formula & space group & system & theory & remark & result \\
\hline
ordered In$_{0.5}$Al$_{0.5}$Sb & No. 115 & neutral Sb antisite on the Al site (Sb$_\text{Al}$), 32-atom supercell & DFT-LDA & - & calculated energy gap between occupied and unoccupied states 0.063 eV \\
ZrPdGe & No. 62 & Zr-site Ti (Ti$_\text{Zr}$), 25% Ti-doped & BEEF-vdW & - & calculated energy gap between occupied and unoccupied states 0.000 eV \\
Ruddlesden-Popper Sr$_{3}$Mn$_{2}$O$_{7}$ & - & neutral Sr vacancy defect (Vac$_\text{Sr}$) (9-fold site), 48-atom supercell & r²SCAN & not the ground state; doubtful & calculated energy gap between occupied and unoccupied states 0.000 eV \\
alpha-MoO3 & Pnma & Zr substituting for Mo, 12.5% Zr & HSE12 & - & calculated energy gap between occupied and unoccupied states 1.902 eV \\
TiSnPt$_{2}$S$_{8}$ & No. 10 & - & DFT-LDA & - & calculated energy gap between occupied and unoccupied states 0.000 eV \\
c-Hf$_{3}$N$_{4}$ & - & Hf-site Pd (Pd$_\text{Hf}$), 16.7% Pd-doped & HSE & - & calculated energy gap between occupied and unoccupied states 0.781 eV \\
β-ZnP$_{2}$ & No. 14 & Zn-site Pb (Pb$_\text{Zn}$) (site 1 of 2), site fraction 1/16 & GGA-PBEsol & - & calculated energy gap between occupied and unoccupied states 0.247 eV \\
TaTe$_{4}$ & No. 15 & - & WC & - & calculated energy gap between occupied and unoccupied states 0.000 eV \\
La2MoO6 & I41/acd & V substituting for Mo, 1 in 4 & r²SCANh & - & calculated energy gap between occupied and unoccupied states 0.000 eV; net magnetic moment of the simulation cell (spin only) 1 μ_B; maximum atom-resolved spin moment 0.091 μ_B \\
Zn$_{6}$Se$_{5}$Te & No. 156 & Se-site Cl (Cl$_\text{Se}$) (site 1 of 5), 20% Cl-doped & DFT-LDA & - & calculated energy gap between occupied and unoccupied states 0.000 eV \\
MgBi$_{2}$O$_{6}$ & No. 136 & O-site S (S$_\text{O}$) (site 1 of 2), site fraction 1/24 & GGA-PBEsol & - & calculated energy gap between occupied and unoccupied states 0.056 eV \\
CaAuP & No. 194 & - & GGA-PBEsol & - & calculated energy gap between occupied and unoccupied states 0.000 eV \\